PBE0-D3(BJ)//ωB97X-D3(BJ) predicts that the gas-phase protolysis SiH(N(CH3)2)3 + HCl → SiHCl(N(CH3)2)2 + HN(CH3)2 (remark: the same calculation in ωB97M-V missed its lab check on activation energies) has an activation enthalpy at 298 K (from separated reactants, singlet path) of -2.1 kJ/mol.
r²SCAN predicts that a near-interface Si-O bond (regular, non-defective) in SiO2 on polar-face GaN (1.3 Å into the amorphous SiO2 from interface 1, the Ga face, (0001), of GaN against SiO2, total charge 0, reaction: among the atoms of Si-O + HCl, a step that breaks O-H and forms O-H) (remark: one path at one site in one model; a more direct path may be much lower; only H's modes are counted; not checked against measurements) has a zero-point correction to the forward barrier (with hydrogen) of -0.119 eV, a zero-point correction to the forward barrier (with deuterium) of -0.084 eV, a zero-point correction to the reverse barrier (with hydrogen) of -0.112 eV, a zero-point correction to the reverse barrier (with deuterium) of -0.079 eV, a zero-point correction to the reaction energy (with hydrogen) of -0.007 eV and a zero-point correction to the reaction energy (with deuterium) of -0.005 eV.
rev-vdW-DF2 gives Co(EtCp)2 adsorbed on Co/Si-terminated CoSi2(110) a zero-point energy change on adsorption of 0.1 eV, a net Bader charge on the adsorbate of 0.60 e, a work function change on adsorption (one adsorbate per 1.62 nm²) of -1.95 eV and a highest harmonic wavenumber of the adsorbate of 3144 cm-1.
HSE06 ΔSCF on r²SCAN+rVV10 geometries gives a Si atom (in Cl5Si2; bonded to 2 Cl and Si, and to O of the surface) of the adsorbed product of the step O-H* + Si2Cl6 → O-Si(SiCl3)Cl2* + HCl (SiCl3 = trichlorosilyl) on hydroxylated hexagonal La2O3(0001), with 10.0 OH per nm² (coverage 0.83 per nm²) (remark: not checked against measurements; one of several forms of this termination; the surface is metastable, as it has a lower form; the product may have lower forms; a little less sure, as it converged slowly) a core-level Si 2p3/2 binding-energy shift (relative to Si bonded to 3 Cl and Si in gaseous Si2Cl6) of -3.73 eV.
r²SCAN-D4/SMD//B3LYP-D4 predicts that Sn–O bond cleavage in SnF3-OSn(OH)3 (a cluster model of SnO2) by H3PO4 in aqueous solution (3 further explicit waters, etchant at 1 mol/L, a path on which the metal first binds the new group) (remark: this method missed its lab check; includes the metal's uptake of water; the metal may hold too few waters; forms with a further bridge, which can be much lower, were left out) has a Gibbs energy of the reactant complex relative to the separated reactants (25 °C) of -159.4 kJ/mol, a Gibbs energy of the intermediate relative to the separated reactants (with the bond whole and a new group other than water on the metal, 25 °C) of -196.1 kJ/mol and a Gibbs energy of the product complex relative to the separated reactants (25 °C) of -165.9 kJ/mol.
HSE06 gives a carbon substitutional on oxygen neighboring an yttrium substitutional on aluminum in alpha-aluminum(III) oxide (#167) (charge -1, spin 1/2, about C1 symmetry, nucleus: Al with 5 O at 1.88 to 2.09 Å and 1 C at 1.96 Å, 1.96 Å from the atom with the most spin) a quadrupole coupling eQVzz/h of ²⁷Al of -14.0 MHz, a field-gradient asymmetry η of 0.10, a net spin on the atom (in its Voronoi cell) of 0.006 electrons, a net s spin on the atom (in its PAW sphere) of -0.002 electrons, a net p spin on the atom (in its PAW sphere) of -0.001 electrons and a net d spin on the atom (in its PAW sphere) of 0.003 electrons.
r²SCAN on HSE06 geometries predicts that a niobium substitutional on zirconium neighboring a strontium substitutional on zirconium in baddeleyite (zirconium(IV) oxide) (charge -2, spin 1/2, about C1 symmetry, nucleus: O with 1 Nb at 1.94 Å, 1 Zr at 1.99 Å and 1 Sr at 2.29 Å, 1.94 Å from the atom with the most spin) (remark: in a test radical the isotropic part was over 25% off the all-electron value) has an isotropic ¹⁷O hyperfine coupling a of 1.55 MHz and an axial ¹⁷O hyperfine coupling b (A∥ = a + 2b) of -1.80 MHz.
optB88-vdW//rev-vdW-DF2 gives Al(N(CH3)2)2(Cp)* → Al(N(CH3)2)(Cp)* + N(CH3)2* on the Al/Ru-terminated RuAl(110) surface (remark: this method puts whole depositions too far uphill; an adsorbate's ring lies on the surface, and has nearly left its metal) a reaction energy (each species adsorbed separately) of 0.59 eV.
DD-PBE0 on HSE06 geometries gives an aluminum substitutional on boron neighboring a silicon substitutional on boron in hexagonal boron nitride (at the measured lattice, charge 0, spin 1/2, about C1 symmetry, nucleus: N with 2 B at 1.42 to 1.44 Å and 1 Si at 1.70 Å, 1.7 Å from the atom with the most spin) an isotropic ¹⁴N hyperfine coupling a of 20.8 MHz, an axial ¹⁴N hyperfine coupling b (A∥ = a + 2b) of 2.75 MHz, a quadrupole coupling eQVzz/h of ¹⁴N of -1.01 MHz and a net spin on the atom (in its Voronoi cell) of 0.051 electrons.
harmonic transition-state theory on rev-vdW-DF2 gives the reaction Ir(acac)(CO)2* + O* → Ir(acac)(CO)* + CO2* on Ir(111) precovered with 7.4 O per nm² (1.61 nm² cell, acac: acetylacetonate) (remark: this method missed its lab check on clean surfaces' barriers; the barrier may be too low, as DFT didn't follow the whole path; may be too fast, as any rise to the separated fragments isn't counted) a log10 of the forward rate constant in s⁻¹ (200 °C, per site at unit coverages) of -3.7, a log10 of the forward rate constant in s⁻¹ (300 °C, per site at unit coverages) of -0.5 and a log10 of the forward rate constant in s⁻¹ (400 °C, per site at unit coverages) of 1.8.
ωB97M-V//ωB97X-D3(BJ) gives gaseous Ta(NtBu)(NH2) (name: amido(tert-butylimido)tantalum) a Ta 5d share of the extra electron's orbital in the relaxed anion of 80 %, a Ta 6s share of the extra electron's orbital in the relaxed anion of 10 % and a share of the extra electron's orbital in the relaxed anion that lies outside the free atoms' occupied shells of 5 %.
LAK on r²SCAN geometries gives an O atom (bonded to 2 In and 1 Zn; 3.94 Å from the defect) at an O vacancy (charge +2; the missing O was bonded to 2 In and 2 Zn; nearest metals Zn at 2.2 Å, In at 2.5 Å, In at 2.6 Å, Zn at 2.7 Å and Zn at 3.1 Å) in amorphous indium zinc oxide with an atomic In:Zn ratio of 1:2 (remark: such values missed their lab check; a learned potential made the glass) a quadrupole coupling C_Q of ¹⁷O of 3.10 MHz.